Calculated properties

the study of a defect (r2SCAN, against HSE06's band edges) predicts that a H interstitial defect (Hᵢ) in magnesium niobium oxide (MgNbO₃) [P1̄, #2] has a defect formation energy at mid-gap under the most favorable growth conditions of 2.03 eV. the study of a defect (r2SCAN+rVV10, against HSE06's band edges) predicts that a Mg-on-Al substitution (MgAl) in Al₄Sb₂Te₂Se [Cc, #9] has a defect formation energy at mid-gap under the most favorable growth conditions of 0.37 eV. the study of a defect (r2SCAN+rVV10, against HSE06's band edges) predicts that a H interstitial defect (Hᵢ) in aluminum telluride (AlTe) [P6₃/mmc, #194] has a defect formation energy at mid-gap under the most favorable growth conditions of 1.25 eV. the study of a defect (r2SCAN, against HSE06's band edges, with one trapped carrier's self-interaction removed) predicts that a Sn-on-In substitution (SnIn) in CdIn₂SiP₄ [I4̄, #82] has a defect formation energy at mid-gap under the most favorable growth conditions of 0.20 eV. the study of a defect (r2SCAN, against HSE06's band edges) gives a H interstitial defect (Hᵢ) in CuAu-ordered In₀.₅Al₀.₅As [P4̄m2, #115] a defect formation energy at mid-gap under the most favorable growth conditions of 1.92 eV. the study of a defect (r2SCAN, against HSE06's band edges) predicts that a H interstitial defect (Hᵢ) in chalcopyrite ZnSiP₂ has a defect formation energy at mid-gap under the most favorable growth conditions of 1.73 eV. the study of a defect (r2SCAN, against HSE06's band edges) gives a vacant O site (VO) in thallium strontium oxide (Tl₂SrO₄) [Pnma, #62] a defect formation energy at mid-gap under the most favorable growth conditions of -0.98 eV. the study of a defect (r2SCAN, against HSE06's band edges, with one trapped carrier's self-interaction removed) predicts that a Ge-on-As substitution (GeAs) in MgBeSi₂As₄ [I4̄, #82] has a defect formation energy at mid-gap under the most favorable growth conditions of 1.20 eV. the study of a defect (r2SCAN, against HSE06's band edges) predicts that an As-on-Se substitution (AsSe) in LaAgOSe [P4/nmm, #129] has a defect formation energy at mid-gap under the most favorable growth conditions of 0.71 eV. the study of a defect (r2SCAN, against HSE06's band edges, with one trapped carrier's self-interaction removed) predicts that a Sc-on-Si substitution (ScSi) in AlSi₃C₃N [P3m1, #156] has a defect formation energy at mid-gap under the most favorable growth conditions of 2.87 eV. the study of a defect (r2SCAN+rVV10, against HSE06's band edges) gives a H interstitial defect (Hᵢ) in Na₃SbO [Cmc2₁, #36] a defect formation energy at mid-gap under the most favorable growth conditions of 1.29 eV. the study of a defect (r2SCAN, against HSE06's band edges) gives a Ni-on-Cu substitution (NiCu) in Cu₂ZnSiTeSe₃ [Cm, #8] a defect formation energy at mid-gap under the most favorable growth conditions of 1.08 eV.